Calculated properties

With transition-state theory on HSE06-D3(BJ)//r²SCAN+rVV10 (no better than guessing on published processes), we obtain for the initial uptake of HfCl4 after the inhibitor (dimethylamino)trimethylsilane (100 Pa; a layer with a one-molecule gap in each cell wherever it stays) on a-Si$_{3}$N$_{4}$ (4.3 NH$_{2}$/nm², 4.3 NH/nm²) vs. a-SiO$_{2}$ (4.1 OH/nm²) (P$_{prec}$ = 10 Pa) (remark: r2SCAN+rVV10 missed its lab check on sticking probabilities; first steps on ideal surfaces, not a film's selectivity; one patch of a glass that a learned potential made; the slab has a lower form; this approach missed its lab check on selectivity; uptake on Si3N4 may be too high; uptake on SiO2 may be too high) a log10[uptake rate on Si$_{3}$N$_{4}$ / uptake rate on SiO$_{2}$] at 150 °C of 1.0 and a log10[uptake rate on Si$_{3}$N$_{4}$ / uptake rate on SiO$_{2}$] at 250 °C of 1.7.